Computed values

The (001) surface of Pd3Te [I4/mmm] was studied in r2SCAN, where its specific surface energy equals 0.13 J/m².
Within r2SCAN, a (130) slab of strontium nickel iridium arsenide (Sr<sub>3</sub>Ni<sub>4</sub>Ir<sub>2</sub>As<sub>6</sub>) [Immm, No. 71] (without spin polarization) is found to have a specific surface energy of 0.61 J/m².
A (10-17) slab of tantalum niobium sulfide (TaNb<sub>4</sub>S<sub>4</sub>) [R3m, No. 160] was studied in r2SCAN, where its specific surface energy equals 1.32 J/m².
Within r2SCAN, the (10-1) surface of La5Al3Ti3O18 [C2/m] is found to have a specific surface energy of 1.32 J/m².
Within r2SCAN, the (001) surface of MgAl2O4 [P2/c] is found to have a specific surface energy of 1.84 J/m². When MgAl2O4 (spinel, Fd-3m) is measured, the mean surface energy is 1.8 J/m² (surface enthalpy, derived indirectly, oxide melt solution calorimetry).
Within r2SCAN, a (2-1-12) slab of Y-Zr-Nb-Sn compound Y<sub>6</sub>Zr<sub>3</sub>NbSn<sub>6</sub> [P312, No. 149] is found to have a specific surface energy of 1.30 J/m².
Within r2SCAN, a (010) slab of scandium germanide (ScGe<sub>2</sub>) [Cmcm, No. 63] is found to have a specific surface energy of 1.10 J/m².
Within r2SCAN, the (11-21) surface of Ag3As2O6 [P63/mcm] is found to have a specific surface energy of 0.29 J/m².